When Hf2Cu2AlSiAs2 in P-4m2 is calculated with r²SCAN, the bulk modulus B is 129 GPa. We ran PET-OMat-S (machine-learned potential) on Na2AlScTe4 in P2/m and found that its bulk modulus B is 33 GPa. When PuGa3 in Pm-3m is calculated with PET-OMat-S (machine-learned potential), the bulk modulus B is 64 GPa. When RbLaSe2 in R-3m is calculated with r²SCAN, the bulk modulus B is 34 GPa.